Calculated properties

With HSE06-D3(BJ)//r2SCAN+rVV10, we obtain for the reaction In(acac)3* → In vacancy + In(acac)3(g) at a top In atom (originally bonded to 6 F) on (01-12) facet of InF3 (1.17 nm² surface cell) (remark: not checked against measurements; a state may be metastable; crowded by its periodic images) an E_des of the etch product of 2.47 eV.